Simulation summary

DFT-PBEsol run on monoclinic Zr6AlSb (space group #12), +1% biaxial strain in the (001) plane finished: longest distance from Sb to its first shell of neighbours = 3.177 Å, strain normal to the (001) plane = -1.216 %
DFT-PBEsol run on orthorhombic InGa2As2Sb (space group #44) finished: longest distance from Sb to its first shell of neighbours = 2.762 Å
DFT-PBEsol run on In4Ga2As3Sb3 (space group Amm2) finished: longest distance from Sb to its first shell of neighbours = 3.061 Å
DFT-PBEsol run on monoclinic Bi2Sb (space group #12), +1% uniaxial strain along [001] finished: longest distance from Sb to its first shell of neighbours = 3.356 Å, mean transverse strain = -0.439 %
PBE+D3(BJ) run on monoclinic Bi5SbSe4Te5 (space group #8), -1.2% biaxial strain in the (001) plane finished: longest distance from Sb to its first shell of neighbours = 3.162 Å, strain normal to the (001) plane = 1.316 %
DFT-PBEsol run on orthorhombic In4SbBi3 (space group #38) finished: longest distance from Sb to its first shell of neighbours = 3.045 Å
DFT-r2SCAN run on monoclinic Sb2O5 (space group #14), at 2.5 GPa finished: longest distance from Sb to its first shell of neighbours = 2.138 Å, change in volume = -1.563 %
DFT-PBE run on orthorhombic BiSbSeTe2 (space group #44), +0.75% uniaxial strain along [100] finished: longest distance from Sb to its first shell of neighbours = 3.340 Å, mean transverse strain = -0.355 %
DFT-PBEsol run on Ga7AlSb8 (space group Pmm2), -0.8% biaxial strain in the (001) plane finished: longest distance from Sb to its first shell of neighbours = 2.658 Å, strain normal to the (001) plane = 0.744 %
DFT-PBE run on orthorhombic Ga2AsSb (space group #25), +1% biaxial strain in the (001) plane finished: longest distance from Sb to its first shell of neighbours = 2.705 Å, strain normal to the (001) plane = -0.901 %
DFT-PBEsol run on monoclinic Bi3Sb (space group #6), +1.5% uniaxial strain along [001] finished: longest distance from Sb to its first shell of neighbours = 3.009 Å, mean transverse strain = -0.238 %
DFT-PBE run on Ba2Mn2Sb3Bi (space group Immm), -1.5% biaxial strain in the (001) plane finished: longest distance from Sb to its first shell of neighbours = 3.151 Å, strain normal to the (001) plane = 1.341 %
DFT-PBEsol run on In3SbBi2 (space group Pmm2), +2% biaxial strain in the (001) plane finished: longest distance from Sb to its first shell of neighbours = 3.045 Å
DFT-PBEsol run on In3PSb2 (space group Imm2), +1.5% uniaxial strain along [100] finished: longest distance from Sb to its first shell of neighbours = 2.826 Å, mean transverse strain = -0.424 %
rev-vdW-DF2 run on monoclinic SnGeSb4Te8 (space group #12), +1% biaxial strain in the (100) plane finished: longest distance from Sb to its first shell of neighbours = 3.256 Å, strain normal to the (100) plane = -1.103 %
DFT-PBEsol run on orthorhombic Al4PAs2Sb (space group #25), +1.6% uniaxial strain along [100] finished: longest distance from Sb to its first shell of neighbours = 2.644 Å, mean transverse strain = -0.423 %
DFT-r2SCAN run on monoclinic In2GaSb3 (space group #9), -1% biaxial strain in the (010) plane finished: longest distance from Sb to its first shell of neighbours = 2.837 Å, strain normal to the (010) plane = 0.650 %
DFT-PBEsol run on orthorhombic Pb2SbNbO6 (space group #38), +2.4% biaxial strain in the (001) plane finished: longest distance from Sb to its first shell of neighbours = 2.165 Å
DFT-PBE run on NaSb (space group P21/c), -3% uniaxial strain along [100] finished: longest distance from Sb to its first shell of neighbours = 3.387 Å, mean transverse strain = 1.011 %
DFT-PBEsol run on Co2InSb (space group C2/m), -4.5% biaxial strain in the (100) plane finished: longest distance from Sb to its first shell of neighbours = 2.589 Å, strain normal to the (100) plane = 5.050 %
DFT-PBEsol run on costibite CoSbS, -1% biaxial strain in the (100) plane finished: longest distance from Sb to its first shell of neighbours = 2.537 Å, strain normal to the (100) plane = 0.775 %
DFT-PBE run on orthorhombic In4P2AsSb (space group #25), +0.75% uniaxial strain along [010] finished: longest distance from Sb to its first shell of neighbours = 2.815 Å, mean transverse strain = -0.227 %
DFT-PBEsol run on Sb4P3I3 (space group Pm), at 2 GPa finished: longest distance from Sb to its first shell of neighbours = 3.217 Å, change in volume = -6.805 %
DFT-PBEsol run on orthorhombic InGaPSb (space group #25) finished: longest distance from Sb to its first shell of neighbours = 2.761 Å